{"compound": "Au3TaTe4", "space_group": "P-43m", "system": "temperature: 300, bands: hse06, carriers: holes, doping: 19", "method": "r2SCAN's bands fitted to HSE06's (with spin-orbit coupling)", "band gap used in the calculation (HSE06 with spin-orbit coupling) [eV]": 1.65}